{"compound": "baddeleyite-type titanium dioxide", "method": "G0W0+BSE", "binding energy of the lowest direct exciton [eV]": 0.369, "energy of the lowest bright exciton [eV]": 3.478, "refractive index at 589 nm with excitons": 2.694, "lab value": "TiO2 (phase not stated): refractive index = 2.71 (average index); TiO2 (rutile, P42/mnm): exciton binding energy = 6 meV, or 0.006 eV"}
{"compound": "cubic strontium chloride", "method": "G0W0+BSE", "binding energy of the lowest direct exciton [eV]": 0.807, "refractive index at 589 nm with excitons": 1.800, "lab value": "refractive index = 1.6"}
{"compound": "N", "space_group": "Cmcm", "system": "at 1.5 GPa", "method": "G0W0+BSE", "binding energy of the lowest direct exciton [eV]": 5.502, "energy of the lowest bright exciton [eV]": 11.89, "refractive index at 589 nm with excitons": 1.361, "lab value": "N2 (solid) at ambient pressure: refractive index = 1.22 (4 K)"}
{"compound": "rhombohedral S", "space_group": "R-3", "method": "HSE06+BSE", "binding energy of the lowest direct exciton [eV]": 1.062, "energy of the lowest bright exciton [eV]": 3.069}
{"compound": "Mg₂LaTaO₆", "space_group": "#12", "method": "HSE06+BSE", "remark": "doubtful", "binding energy of the lowest direct exciton [eV]": 0.660, "energy of the lowest bright exciton [eV]": 4.106, "refractive index at 589 nm with excitons": 2.054}
{"compound": "stillwellite-type lead borophosphate", "method": "HSE06+BSE", "binding energy of the lowest direct exciton [eV]": 0.787, "energy of the lowest bright exciton [eV]": 5.525, "onset of strong absorption (10 per μm) [eV]": 5.434, "reflectance at 589 nm [%]": 10.59, "refractive index at 589 nm": 1.965}
{"compound": "C₁₀H₆Cl₆N₂O₂", "space_group": "#2", "method": "G0W0+BSE", "binding energy of the lowest direct exciton [eV]": 1.229, "energy of the lowest bright exciton [eV]": 3.786, "refractive index at 589 nm with excitons": 1.841}
{"compound": "Tl2ZnF4", "space_group": "I4/mmm", "system": "+1% biaxial strain in the (001) plane", "method": "HSE06+BSE", "binding energy of the lowest direct exciton [eV]": 0.608, "onset of strong absorption (10 per μm) [eV]": 4.315, "reflectance at 589 nm [%]": 11.69, "refractive index at 589 nm": 2.039}
{"compound": "CH₃N₃O₂S", "space_group": "#2", "method": "HSE06+BSE", "binding energy of the lowest direct exciton [eV]": 3.953, "energy of the lowest bright exciton [eV]": 4.321}
{"compound": "trirutile lithium hexafluorotitanate", "system": "+2.4% biaxial strain in the (100) plane, other dimensions held", "method": "G0W0+BSE", "binding energy of the lowest direct exciton [eV]": 3.223, "energy of the lowest bright exciton [eV]": 6.323, "refractive index at 589 nm with excitons": 1.537}
{"compound": "anticotunnite lithium oxide", "method": "HSE06+BSE", "binding energy of the lowest direct exciton [eV]": 0.953, "energy of the lowest bright exciton [eV]": 6.589, "refractive index at 589 nm with excitons": 1.807, "lab value": "Li2O (Fm-3m): refractive index = 1.644 (at 589.3 nm, 293 K)"}
{"compound": "C₁₂H₁₀Cl₂ZnN₂O₄", "space_group": "#2", "method": "HSE06+BSE", "binding energy of the lowest direct exciton [eV]": 1.406}
{"compound": "Ca₃Sc₃Sn₂TaO₁₄", "space_group": "#150", "method": "HSE06+BSE", "binding energy of the lowest direct exciton [eV]": 0.619, "energy of the lowest bright exciton [eV]": 4.086, "refractive index at 589 nm with excitons": 2.022}
{"compound": "C₇H₈S", "space_group": "#4", "system": "+1.2% biaxial strain in the (010) plane", "method": "HSE06+BSE", "binding energy of the lowest direct exciton [eV]": 1.243, "refractive index at 589 nm with excitons": 1.871}
{"compound": "ilmenite lithium niobate", "method": "G0W0+BSE", "binding energy of the lowest direct exciton [eV]": 1.010, "energy of the lowest bright exciton [eV]": 5.429, "refractive index at 589 nm with excitons": 2.104, "lab value": "LiNbO3 (trigonal, R3c): refractive index = 2.286 (at 633 nm)"}
{"compound": "C3H12GaN", "space_group": "R3m", "method": "HSE06+BSE", "binding energy of the lowest direct exciton [eV]": 2.101, "energy of the lowest bright exciton [eV]": 4.883, "refractive index at 589 nm with excitons": 1.730}
{"compound": "krypton", "space_group": "#194", "system": "-1% uniaxial strain along [1-100]", "method": "HSE06+BSE", "binding energy of the lowest direct exciton [eV]": 2.004, "energy of the lowest bright exciton [eV]": 6.635, "refractive index at 589 nm with excitons": 1.453, "lab value": "unstrained Kr (fcc, Fm-3m): exciton binding energy = 1.53 eV (Wannier series Rydberg, fitted for n >= 2); unstrained Kr (solid, Fm-3m): refractive index = 1.367 (at 589 nm, 67 K)"}
{"compound": "neon", "space_group": "#194", "method": "HSE06+BSE", "binding energy of the lowest direct exciton [eV]": 3.982, "energy of the lowest bright exciton [eV]": 10.69, "refractive index at 589 nm with excitons": 1.160, "lab value": "Ne (solid): exciton binding energy = 4.22 eV (n=1 bulk exciton, J=3/2, gap minus n=1 energy)"}
{"compound": "LiAgC₂", "space_group": "#187", "system": "-3% biaxial strain in the (0001) plane", "method": "HSE06+BSE", "binding energy of the lowest direct exciton [eV]": 0.393, "energy of the lowest bright exciton [eV]": 2.781, "refractive index at 589 nm with excitons": 2.565}
{"compound": "sodium aluminum fluoride", "space_group": "#139", "method": "HSE06+BSE", "binding energy of the lowest direct exciton [eV]": 1.973, "energy of the lowest bright exciton [eV]": 5.982, "refractive index at 589 nm with excitons": 1.365, "lab value": "Na3AlF6 (cryolite): refractive index = 1.338 (at 589 nm, average over directions)"}
{"compound": "C₄H₁₀N₄O₂", "space_group": "#2", "system": "at 1 GPa", "method": "HSE06+BSE", "remark": "doubtful: the cells may differ in a second way, such as a distortion that only some of them made, so their differences needn't come from the stated change", "binding energy of the lowest direct exciton [eV]": 1.847, "energy of the lowest bright exciton [eV]": 5.168}
{"compound": "ZnN₄H₈Cl₂", "space_group": "#12", "method": "HSE06+BSE", "binding energy of the lowest direct exciton [eV]": 0.912, "energy of the lowest bright exciton [eV]": 5.792, "onset of strong absorption (10 per μm) [eV]": 5.674, "reflectance at 589 nm [%]": 8.367, "refractive index at 589 nm": 1.814}
{"compound": "SrTa2O6", "space_group": "C2/m", "system": "+1% biaxial strain in the (100) plane", "method": "HSE06+BSE", "binding energy of the lowest direct exciton [eV]": 1.104, "energy of the lowest bright exciton [eV]": 5.062, "refractive index at 589 nm with excitons": 2.023}
{"compound": "CdZrSi₂O₇", "space_group": "#5", "system": "-3% uniaxial strain along [100]", "method": "G0W0+BSE", "binding energy of the lowest direct exciton [eV]": 0.604, "energy of the lowest bright exciton [eV]": 5.959, "refractive index at 589 nm with excitons": 1.837}
{"compound": "As2SO2", "space_group": "C2", "system": "+1.5% biaxial strain in the (001) plane", "method": "HSE06+BSE", "binding energy of the lowest direct exciton [eV]": 0.775, "energy of the lowest bright exciton [eV]": 3.262, "refractive index at 589 nm with excitons": 2.399}
{"compound": "ThZrTiO₆", "space_group": "#8", "system": "-0.8% uniaxial strain along [100]", "method": "HSE06+BSE", "remark": "doubtful", "binding energy of the lowest direct exciton [eV]": 0.867, "energy of the lowest bright exciton [eV]": 4.257, "refractive index at 589 nm with excitons": 2.216}
{"compound": "Sr2AlNbO6", "space_group": "Fm-3m", "system": "+2.25% biaxial strain in the (111) plane, other dimensions held", "method": "HSE06+BSE", "binding energy of the lowest direct exciton [eV]": 0.719, "refractive index at 589 nm with excitons": 2.191}
{"compound": "Li6H2ClF3", "space_group": "Cm", "method": "HSE06+BSE", "binding energy of the lowest direct exciton [eV]": 0.849, "energy of the lowest bright exciton [eV]": 4.660, "refractive index at 589 nm with excitons": 1.797}
{"compound": "Ba₂LaNbO₆", "space_group": "#225", "method": "HSE06+BSE", "remark": "doubtful", "binding energy of the lowest direct exciton [eV]": 0.854, "energy of the lowest bright exciton [eV]": 3.988, "refractive index at 589 nm with excitons": 2.169}
{"compound": "PbN₃Br", "space_group": "#11", "system": "on the lattice of PbN3Cl", "method": "G0W0+BSE", "binding energy of the lowest direct exciton [eV]": 0.615, "energy of the lowest bright exciton [eV]": 3.878, "onset of strong absorption (10 per μm) [eV]": 3.728, "reflectance at 589 nm [%]": 18.38, "refractive index at 589 nm": 2.501}
{"compound": "Cs3AlF6", "space_group": "I4/mmm", "method": "HSE06+BSE", "binding energy of the lowest direct exciton [eV]": 1.104, "reflectance at 589 nm [%]": 4.717, "refractive index at 589 nm": 1.555}
{"compound": "LaF3", "space_group": "P63/m", "method": "HSE06+BSE", "remark": "doubtful", "binding energy of the lowest direct exciton [eV]": 2.450, "energy of the lowest bright exciton [eV]": 7.596, "refractive index at 589 nm with excitons": 1.554, "lab value": "LaF3 (P-3c1): refractive index = 1.6 (single crystal, at 550 nm, birefringent)"}